Simulation summary

Formula & Case & Method & Remark & F 1s binding energy shift relative to F bonded to H in gas-phase HF [eV] \\
\hline
pristine am-HfO$_{2}$ surface & F atom (bonded to Hf of the surface) of reacted HF (split into F (on Hf) and H (on O)), θ = 0.84 nm⁻² & HSE06 ΔSCF on r²SCAN+rVV10 geometries & not checked against measurements; one small patch, and a learned potential made the glass; other products may be lower & -4.73 \\